Simulation summary

With PET-OMAD-S (machine-learned potential), we obtain for the (110) surface of Pt3Sb2 (space group Ibam) (22.3 Å thin film) a surface energy σ of 1.45 J m-2.
Calculations on the (010) surface of MgS3Zn2 (space group Imm2) (5.8 Å thin film) with OFR2 (remark: doubtful: it includes the strain energy of another functional's geometry) yield a surface energy σ of 0.57 J m-2.